DFT results

RbBe₂F₅ (rubidium beryllium fluoride) in #5 by r2SCAN meta-GGA (remark: signs depend on the cell's orientation) => second-order nonlinear coefficient d16 0.08 pm/V, second-order nonlinear coefficient d22 0.06 pm/V, second-order nonlinear coefficient d23 -0.05 pm/V, second-order nonlinear coefficient d14 0.02 pm/V
La₃Ga₅SiO₁₄ (langasite) in #143 by r2SCAN meta-GGA (remark: signs depend on the cell's orientation) => second-order nonlinear coefficient d11 -2.03 pm/V, second-order nonlinear coefficient d33 1.20 pm/V, second-order nonlinear coefficient d22 -0.57 pm/V, second-order nonlinear coefficient d31 -0.43 pm/V
wurtzite beryllium telluride by r2SCAN meta-GGA (remark: signs depend on the cell's orientation) => second-order nonlinear coefficient d33 14.9 pm/V, second-order nonlinear coefficient d31 -2.39 pm/V
Ca₈N₄S in #216 by r2SCAN meta-GGA (remark: signs depend on the cell's orientation) => second-order nonlinear coefficient d14 -23.9 pm/V
Bi₄V₂O₁₁ (bismuth vanadium oxide) in #8 by r2SCAN meta-GGA (remark: signs depend on the cell's orientation) => second-order nonlinear coefficient d33 8.00 pm/V, second-order nonlinear coefficient d32 4.92 pm/V, second-order nonlinear coefficient d12 -4.88 pm/V, second-order nonlinear coefficient d11 -3.57 pm/V, second-order nonlinear coefficient d31 -3.01 pm/V, second-order nonlinear coefficient d13 1.50 pm/V
AgMg₂GaS₄ (silver magnesium gallium sulfide) in #121 by r2SCAN meta-GGA (remark: signs depend on the cell's orientation) => second-order nonlinear coefficient d14 -3.80 pm/V
Ba₂BiScO₅ (barium bismuth scandium oxide) in #36 by r2SCAN meta-GGA (remark: signs depend on the cell's orientation) => second-order nonlinear coefficient d31 -4.15 pm/V, second-order nonlinear coefficient d33 3.41 pm/V, second-order nonlinear coefficient d32 -2.01 pm/V
Ag4TiSe4 in I-42m by r2SCAN meta-GGA (remark: signs depend on the cell's orientation) => second-order nonlinear coefficient d14 64.0 pm/V
Cu₂ZnSiTe₃S in #8 by r2SCAN meta-GGA (remark: signs depend on the cell's orientation) => second-order nonlinear coefficient d32 141 pm/V, second-order nonlinear coefficient d31 -60.3 pm/V, second-order nonlinear coefficient d33 50.4 pm/V, second-order nonlinear coefficient d13 -29.6 pm/V, second-order nonlinear coefficient d11 -10.9 pm/V, second-order nonlinear coefficient d12 -9.15 pm/V
LaGa3(BO3)4 in R32 by r2SCAN meta-GGA (remark: signs depend on the cell's orientation) => second-order nonlinear coefficient d11 1.85 pm/V
ZnInAlTeSe3 in P1 by r2SCAN meta-GGA (remark: signs depend on the cell's orientation) => second-order nonlinear coefficient d12 2.89 pm/V, second-order nonlinear coefficient d23 -1.20 pm/V, second-order nonlinear coefficient d16 1.01 pm/V, second-order nonlinear coefficient d33 -0.98 pm/V
Mg₂InVO₆ (magnesium indium vanadium oxide) in #146 by r2SCAN meta-GGA (remark: signs depend on the cell's orientation) => second-order nonlinear coefficient d31 -9.43 pm/V, second-order nonlinear coefficient d22 -0.64 pm/V, second-order nonlinear coefficient d33 -0.24 pm/V, second-order nonlinear coefficient d11 -0.07 pm/V